Simulation summary

Formula; Space group; Functional; First-step O2 uptake by mass [%]
NaInSe2; I41/amd; r2SCAN+rVV10; 16.2
LiCuZnIn2Te5; P1; r2SCAN+rVV10; 3.2
CuSe; P21/c; r2SCAN+rVV10; 5.6
WS2; P-6m2; r2SCAN+rVV10; 19.4
MgCd2As2; P-3m1; r2SCAN+rVV10; 4.0
Cu6GeWS8; F-43m; r²SCAN; 2.7
BaWS4; I41/a; r2SCAN+rVV10; 2.8